First-principles data

GaAl₄P₅ (Cmc2₁, orthorhombic) was studied in r2SCAN+rVV10, where its ΔE_f equals -0.68 eV per atom.